Crystal	Symmetry	Method	Maximum phonon frequency [cm^-1]	ω_LO,max at Γ [cm^-1]	DOS-weighted average phonon frequency ω_av [cm^-1]	First-moment Debye temperature [K]	Maximum phonon gap [cm^-1]	ZPE [meV atom⁻¹]
monoclinic BaIn2O4	P21/m, No. 11	DFT (r2SCAN)	574	550	283	543	0	52.7